Calculated properties

Formula  Symmetry  Theory  Remark  Result
PmHBr2  P6_3/mmc  rev-vdW-DF2  4f moments left out  total magnetic moment per area of an isolated single layer 0 μB per nm²
NiAs-type TiAs  P6_3/mmc  linear response in PBEsol  -  electron-phonon coupling strength 0.34
LiScSiO4  C2/m  r2SCAN  -  enthalpy of formation -3.04 eV atom⁻¹
Tl2InBSe6  P1  r2SCAN+rVV10  -  magnetic moment per atom 0.00 μB per atom
GdMg  P4/mmm  r2SCAN  -  modulus of rigidity (G) 25 GPa; E-modulus 62 GPa
Ac2NiFeO6  C2/m  r2SCAN+U  -  magnetic moment per atom 0.60 μB per atom
La3Au3Bi4  I-43d  r2SCAN  -  enthalpy of formation -0.94 eV atom⁻¹
Li2SiAs2  Pna2_1  r2SCAN  -  enthalpy of formation -0.52 eV atom⁻¹
Sr3Tm4O9  R3  r2SCAN  -  density 7.28 g/cm³; formation energy with respect to competing phases 56 meV per atom
NaH2P3O6F6  Cmc2_1  r2SCAN+rVV10  -  density 2.10 g/cm³; formation energy with respect to competing phases 13 meV per atom; cohesive energy of the solid 4.53 eV atom⁻¹
TaNbTc2  Fm-3m  r2SCAN  -  magnetic moment per atom 0.00 μB per atom
Ti3Ru2Os3Be2  R-3m  r2SCAN  -  modulus of rigidity (G) 94 GPa; E-modulus 250 GPa
TlCo2AlO6  C2/m  r2SCAN+rVV10  -  calculated E_gap 1.12 eV
AgTe3  P2_12_12  r2SCAN  -  magnetic moment per atom 0.00 μB per atom
Zr5Cr2H13  I-4m2  r2SCAN  -  magnetic moment per atom 0.00 μB per atom
SbB2O4F  P1  r2SCANh  -  calculated minimum direct band gap 5.30 eV; calculated Eg^SOC 4.76 eV; density 4.76 g/cm³; formation energy with respect to competing phases 91 meV per atom
CuC4N3  Ima2  r2SCAN  -  volume 14.2 A^3/atom
sylvite (KCl)  -  an optimally tuned hybrid (PBE-based)  -  offset of the lowest direct gap above the band gap, calculated with the optimally tuned hybrid 0.00 eV; tuned SR EXX fraction 51.5 %; mean-square spread of the Wannier orbital chosen for optimal tuning 1.44 Å²
KCuO2  Pmmm  r2SCAN+rVV10  -  density 4.08 g/cm³; cohesive energy of the solid 3.86 eV atom⁻¹
V3TeCl7  P3m1  r2SCAN+U+rVV10  -  magnetic moment per atom 0.00 μB per atom
NaLiCoS2  P3m1  r2SCAN+rVV10  -  largest local moment 2.31 Bohr magnetons; saturation magnetization 0.00 T; energy advantage of parallel spin alignment over the best alternative arrangement -65 meV per magnetic atom
ordered Ba0.5Ca0.5Fe2O4  P-31m  r2SCAN  -  enthalpy of formation -2.20 eV atom⁻¹
Ca3MgPb2  I-42d  r2SCAN  -  density 4.56 g/cm³; formation energy with respect to competing phases 77 meV per atom; cohesive energy of the solid 2.84 eV atom⁻¹
Ti2VRu4Si  P4/mmm  r2SCAN  -  magnetic moment per atom 0.00 μB per atom